First-principles data

According to TASK, V_Si near the SiO₂/Si₀.₇₅Ge₀.₂₅(001) interface (Si₀.₇₅Ge₀.₂₅ pseudomorphic to Si) (in the Si₀.₇₅Ge₀.₂₅, 4.8 Å away from interface 2, site bonded to 1 germanium and 3 silicon atoms) (remark: one site in one model; one charge is only metastable; a nearby site is lower; a lower state of another sort isn't counted; the same calculation in HSE06 missed its lab check) has an ε(+1/0) − E_VBM, Si₀.₇₅Ge₀.₂₅ of -0.36 eV. At the DFT-HSE06 level, a vacant Si site near the interface between a pseudomorphic Si₀.₇₅Ge₀.₂₅ layer and its Si(001) substrate (0.7 Å into the Si from interface 1, at a site bonded to 4 Si) (remark: one site in one model; a nearby site is lower; a lower state of another sort isn't counted; this method missed its lab check) shows an ε(0/-1) − E_VBM, Si₀.₇₅Ge₀.₂₅ of 0.47 eV, an E_c − E(0/-1), Si₀.₇₅Ge₀.₂₅ of 0.45 eV, a (0/-1) charge transition level above the Si VBM of 0.73 eV, an E_CBM(Si) − ε(0/-1) of 0.40 eV, an ε(-1/-2) − E_VBM, Si₀.₇₅Ge₀.₂₅ of 0.53 eV and an E_c − E(-1/-2), Si₀.₇₅Ge₀.₂₅ of 0.38 eV.